DFT results

[r²SCAN+D3(BJ)] WMoSSe3 (P2/m): volume = 19.9 Å³ per atom
[DFT-PBEsol] La2Pt4CuSi3 (C222): density of states within about 0.4 eV of the Fermi level = 0.542 states/eV per atom
[DFT-r2SCAN] orthorhombic LaTaO4, Ir_Ta defect, 1 in 4: substitution energy = 8.81 eV
[DFT-r2SCAN] InSeO3F (P21/m): volume = 15.0 Å³ per atom
[HSE06+D3] LiTlCl4 (C2/m), freestanding sheet, 3 layers: mean electron mass = 0.50 electron masses
[DFT-PBEsol] MgY2Cu2 (P4/mbm), Mg_Y^{0} defect, 30-atom cell, from the pure elements: defect formation energy = 0.59 eV
[DFT-HSE06] V2Pt (I4/mmm), (001) surface, 11.8 Å film: work function = 4.59 eV
[TASK] Si2CN4 (Aea2), Ru_Si defect, 1 in 8: calculated gap between filled and empty levels = 0.857 eV